At the binary-encounter-Bethe (BEB) theory on G0W0 levels//ωB97X-D3(BJ) level, gaseous Pd(PF3)3 (name: tris(trifluorophosphine)palladium) (remark: not checked against measurements) shows a Maxwellian electron-impact ionization rate coefficient at Te = 2 eV of 3.8e-16 m³/s, a Maxwellian electron-impact ionization rate coefficient at Te = 3 eV of 3e-15 m³/s, a Maxwellian electron-impact ionization rate coefficient at Te = 5 eV of 2.1e-14 m³/s and a Maxwellian electron-impact ionization rate coefficient at Te = 10 eV of 1.2e-13 m³/s.
At the LDA on r2SCAN+rVV10 geometries level, a shorted capacitor of polar (Pca21) Hf0.5Zr0.5O2 (001) between Mo(110) electrodes (8 cation planes thick, ordered alloy, bcc Mo strained to fit the film, abrupt single-domain model, polarization counted from cubic fluorite, polarized from bottom to top, with one added H atom between cation planes 6 and 7 from the bottom, one per 79 Å², neutral cell) (remark: not checked against measurements; includes a change in the film far from the defect) shows a hydrogen insertion energy referenced to H2 at 0 K, uncorrected of 0.79 eV.
At the RPBE//r2SCAN+rVV10 level, the reaction OH(surface) + HCl(g) → Cl(surface) + H2O(g) on Si(111), with one OH on each top Si atom, after replacing 2.6 OH per nm² by Cl (1.15 nm² cell) (remark: r2SCAN+rVV10 missed its lab check on metals) shows a cumulative average reaction energy up to this coverage, starting from zero of -0.14 eV and an average reaction energy from 0.9 per nm² to this coverage of -0.13 eV.
At the B3LYP-D4/C-PCM level, the aqueous cleavage of the Si-N bond of Si(OPO(OH)2)(OH)2-NHSiH3 (a cluster model of nitride in phosphoric acid) by H3PO4 with H3O⁺ (3 additional explicit water molecules, 1 M preassociated etchant, associative pathway) (remark: this method missed its lab check; ωB97M-V's Si-N barriers are far below those from measured etch rates) shows a ΔG(lower → upper point) at T = 25 °C using the barrier-determining pair from ωB97M-V of 21.1 kJ mol⁻¹.